At the r2SCAN+U level, tetragonal ordered Mg₀.₈₇₅Zn₀.₁₂₅Ni₂O₄ (I4̄2m) shows a formation enthalpy of -1.52 eV per atom.

According to r²SCAN, tetragonal ThOS (P4/nmm) has a formation enthalpy of -3.36 eV per atom.